Computed values

Within r²SCAN+rVV10, RbSbTe2 [Fd-3m] (remark: without LO-TO splitting) is found to have a top zone-centre optical mode of 135 cm⁻¹. Cu3TaTe4 (copper tantalum telluride) [P-43m, no. 215] was studied in r²SCAN+rVV10, where its ρ equals 7.12 g cm⁻³, its energy relative to the most stable decomposition products equals -70 meV atom⁻¹ and its cohesion energy equals 4.14 eV per atom. Within DFT-PBEsol, TiWRe2 [Fm-3m] is found to have a ρ(300 K) for 8 nm × 8 nm wire of 28.8 micro-ohm cm. Within DFT-r2SCAN, Nd2TiO2S3 [C2/m, no. 12] (remark: 4f moments left out) is found to have a magnetic moment per atom of 0.00 Bohr magnetons per atom.